Computed values

## an O vacancy with added F near the interface of amorphous SiO2 on amorphous InGaZnO4 (model 2), 5.7 Å into the amorphous SiO2 from interface 2
HSE06 results
remark: one site in one model; this method missed its lab check
A_iso(29Si) of the atom with the highest spin population, q = 0: -1082.7 MHz

## vapor-phase conversion of RhCl(PF3) into Rh(SiH2Cl)Cl2(PF3) via SiH2Cl2 oxidative addition
ωB97M-V//ωB97X-D3(BJ) results
remark: this method missed its lab check on transition metals' reaction enthalpies
H(products) − H(reactants) at 298 K: -89.5 kJ/mol
ΔG_rxn (100 °C, 1 bar): -23.6 kJ/mol
ΔG_rxn (200 °C, 1 bar): -5.0 kJ/mol
ΔG_rxn (300 °C, 1 bar): 13.6 kJ/mol
ΔG_rxn (400 °C, 1 bar): 32.1 kJ/mol

## a-Ga-Zn-O (cation ratio Ga:Zn = 1:1), Ga atom (bonded to 4 O; 3.24 Å from the defect) at an O vacancy holding one H (charge +1; as H on metal; the missing O was bonded to 1 Ga and 3 Zn; nearest metals Zn at 1.7 Å, Zn at 1.8 Å, Zn at 2.6 Å, Ga at 3.2 Å and Ga at 3.2 Å)
r²SCAN results
remark: such values missed their lab check; a learned potential made the glass; includes a lasting rearrangement of the glass
gallium-71 quadrupolar coupling C_Q: 18.9 MHz
electric-field-gradient (EFG) asymmetry η: 0.88

## TiF⁻ formation from gaseous TiF(NH3) by electron-induced dipolar dissociation with loss of NH3⁺
PBE0-D3(BJ)//ωB97X-D3(BJ) results
remark: not checked against measurements; a ground state's spin is unsure
0 K thermochemical threshold energy: 10.19 eV

## α-cristobalite SiO2 (101) with silanol number α_OH = 4.9 nm⁻² (single silanols), C atom (in C4H10AlO4; bonded to 3 H and C; one of 2 alike) of the adsorbed product of the step O-AlMe(OiPr)* + O3 → O-Al(OiPr)(CH2-OOOH)* (earlier: AlMe2(OiPr) monomer binds at O-H and loses Me as CH4), surface concentration Γ = 0.61 nm⁻²
PBEsol ΔSCF on r2SCAN+rVV10 geometries results
remark: its lab check passed, but had no case like this; the product may have lower forms
C 1s core ionization energy (relative to the vacuum level of the surface with no adsorbate, calibrated using one experimental peak): 289.95 eV

## wurtzite GaN with Ca on 8.33% of the cation sites and Zr on 8.33% of the cation sites, stress-free, one quasi-random Ga40Ca4Zr4N48 cell
HSE06 results
remark: not checked against measurements
v_L along c at constant D: 7.36 km s⁻¹

## amorphous mixed oxide of indium, gallium and zinc in the atomic proportions 4:2:3, Ga atom (bonded to 4 O; to 5 O without the defect; 3.07 Å from the defect) at interstitial H (charge -1; as H on metal; nearest metals In at 1.7 Å, In at 2.1 Å, Zn at 2.9 Å, Ga at 3.0 Å and In at 3.1 Å)
LAK on r2SCAN geometries results
remark: such values missed their lab check; a learned potential made the glass; usually not the lowest form at this charge
gallium-71 quadrupolar coupling C_Q: -19.2 MHz

## the intermediate in the aqueous cleavage of the Si-F bond of Si(OH)F2-F by OH⁻, 3 further explicit waters, etchant at 1 mol/L, associative path; at this point: adduct
B3LYP-D4/C-PCM results
length of the Si–F bond to the leaving group: 1.647 Å

## hexagonal La2O3 in P-3m1, F–vacancy defect pair (F_O–Va_La), ground-state configuration in each charge state
HSE06 results
remark: an unsure charge correction; one charge would lose its carrier to a band; not checked against measurements
linear pressure coefficient of ε(-3/-4) − E_VBM: 25 meV/GPa
d(E_C − E_T)/dp, -3/-4 level: -20 meV/GPa

## gaseous SnCl2(SMe2), name: dichloro(dimethyl sulfide)tin
ωB97M-V//ωB97X-D3(BJ) results
Sn 5p character of the excess-electron orbital in the fragmented anion: 88 %
Cl 3p character of the excess-electron orbital in the fragmented anion: 9 %
⟨r²⟩^(1/2) of the extra electron's orbital in the dissociated anion: 2.1 Å

## neutral Cl atom interacting with a neutral Mn atom in vacuum, head-on impact, CM-frame energies, lowest electronic state obtained
scalar-relativistic Hartree-Fock results
remark: not checked against measurements
apsis of the collision at 1000 eV: 0.4741 Å
apsis of the collision at 3000 eV: 0.3152 Å

## dimer-reconstructed Si(100)-(2×1) surface with each dimer atom capped by one F, etch step F2(g) → F (on a further Si) + F (on its neighbour Ge and a further Si), with the surface's Ge-Si parted (the first reaction of F2 near the Si-Ge back bond of (*Ge)(*Si)SiF2; once the site has reacted with 1 F2; Ge in place of one of the site's Si neighbours), 1.18 nm² supercell
transition-state theory on HSE06-D3(BJ)//r2SCAN+rVV10 results
remark: r2SCAN+rVV10 missed its lab check on barriers; another bond may react more easily; the saddle may be that of another motion
common logarithm of the reaction frequency per free site in s⁻¹ at 25 °C, gas supplied at 1 Torr: 2.7
common logarithm of the reaction frequency per free site in s⁻¹ at 250 °C, gas supplied at 1 Torr: 3.1
common logarithm of the reaction frequency per free site in s⁻¹ at 600 °C, gas supplied at 1 Torr: 3.4

## SiCl2I2 adsorbed on the Si-terminated NiSi2(111) surface
rev-vdW-DF2 results
remark: this method missed its lab check
adsorption energy E_ads (negative = bound): -0.60 eV
formation energy referenced to gas-phase HCl, SiH4, HI and H2: -3.46 eV

## O-on-B substitutional defect paired with a neighbouring H adatom in unsupported monolayer h-BN
HSE06 results
remark: the same atoms are lower as another defect; such sites, shapes and spins missed their lab check
H–N bond length to the nearest neighbor (q = -2): 1.05 Å
Bader net charge on hydrogen in charge state -2: 0.53 e

## polar o-ZrO2 co-doped on the cation sublattice with La (3.12%) and Ta (3.12%), zero stress, single Zr30LaTaO64 SQS, single domain, axis 1 ∥ long axis, axis 3 ∥ P (fluorite reference)
r2SCAN+rVV10 results
remark: not checked against measurements
elastic stiffness constant C11: 355 GPa
elastic stiffness constant C22: 380 GPa
elastic stiffness constant C33: 360 GPa
elastic stiffness constant C23: 126 GPa
elastic stiffness constant C13: 105 GPa
elastic stiffness constant C12: 141 GPa

## tetragonal (P42/nmc) HfO2 with Al on 12.5% of the cation sites and compensating vacancies on 3.12% of the O sites, with the dopants filling adjacent cation planes in turn, normal to the polar phase's a axis, Hf28Al4O62 supercell, cell shape and volume relaxed to zero stress
HSE06 results
remark: not checked against measurements; the tetragonal cell is distorted, and is tetragonal only on average; the cell is held, and may deform if free
average high-frequency dielectric constant ε_∞: 4.24